DFT results

r²SCAN+SOC gives hexagonal LiEuBi (P6₃/mmc, No. 194) (same cell size and shape as LiBaBi) a net magnetic moment μ of 2.3 μB/atom.
BEEF-vdW predicts that orthorhombic Ti₂NbCo₃ (Amm2, No. 38) has a net magnetic moment μ of 0.5 μB/atom.
PBEsol predicts that monoclinic Sc₂VNiO₆ (P2₁/c, No. 14) (remark: doubtful) has a net magnetic moment μ of 0.1 μB/atom.
rVV10 predicts that tetragonal ordered MnIr₂In₀.₅Al₀.₅ (P4/mmm, No. 123) has a net magnetic moment μ of 1.0 μB/atom.
r²SCAN predicts that orthorhombic CrMnO₂F₂ (Cmmm, No. 65) has a net magnetic moment μ of 1.2 μB/atom.
TASK predicts that CrFe2Ru (I4/mmm) (remark: doubtful) has a net magnetic moment μ of 0.7 μB/atom.
AM05 predicts that BaMoSe3 (P63/mmc) has a net magnetic moment μ of 0.3 μB/atom.
PBEsol gives cubic HfRhCoGa (F-43m, No. 216) (under +3.6% shear between [110] and [001]) a net magnetic moment μ of 0.2 μB/atom.
LDA gives tetragonal Cu₂CoCl₄ (I-42m, No. 121) a net magnetic moment μ of 0.4 μB/atom.
LDA gives cubic NbCo₄Pt (F-43m, No. 216) (-1.5% (001) biaxial strain) a net magnetic moment μ of 0.6 μB/atom.
HSE06 gives tetragonal Li₂EuGeS₄ (I-42m, No. 121) (+0.75% (100) biaxial strain) a net magnetic moment μ of 0.9 μB/atom.
PBEsol+SOC predicts that Zn3PrBi2 (P-3m1) has a net magnetic moment μ of 0.4 μB/atom.
PBEsol gives tetragonal ScTi₄Al₅ (P4/mmm, No. 123) (same cell size and shape as ScTi₄In₅) (remark: doubtful) a net magnetic moment μ of 0.0 μB/atom.
MVS predicts that HoFe3Cu2 (P6/mmm) has a net magnetic moment μ of 1.9 μB/atom.
HISS gives monoclinic Fe₇Ni₃ (C2/m, No. 12) (uniaxial [001] strain of +2%) (remark: doubtful: the cells may be in different spin or electronic states, so their differences needn't come from the stated change) a net magnetic moment μ of 2.3 μB/atom. In experiments on unstrained Fe0.7Ni0.3 (alloy, fcc, Fm-3m), the saturation moment per atom is 1.16 μB (powder, 5 K, 5 μm single-crystal particles, magnetization curve extrapolation).
PBEsol+SOC gives tetragonal CoPtCu₃Al₃ (P4mm, No. 99) a net magnetic moment μ of 0.1 μB/atom.
rev-vdW-DF2 predicts that trigonal V₃Se₂Te₄ (P3m1, No. 156) (spin-polarized, FM) has a net magnetic moment μ of 0.3 μB/atom.
PBEsol predicts that Mn3Co4Al (Cmcm) has a net magnetic moment μ of 1.5 μB/atom.
MS-B86bl gives tetragonal NbCoNi₂Al₄ (P4/mmm, No. 123) a net magnetic moment μ of 0.2 μB/atom.
rMGGAC gives tetragonal Sr₂NiO₃F (P4/nmm, No. 129) a net magnetic moment μ of 0.1 μB/atom.
LDA predicts that FeAl (Pm-3m) (-2% uniaxial strain along [110]) has a net magnetic moment μ of 0.3 μB/atom.
PBEsol gives trigonal SrCoPdO₆ (P-31m, No. 162) (uniaxial [0001] strain of -2%) (remark: doubtful: a missing or small moment may come from starting with too little spin, or none) a net magnetic moment μ of 0.2 μB/atom.
r²SCAN gives Mn2W5 (C2/m) a net magnetic moment μ of 0.5 μB/atom.
HSE06 gives tetragonal CrSe (I-4m2, No. 119) a net magnetic moment μ of 0.0 μB/atom.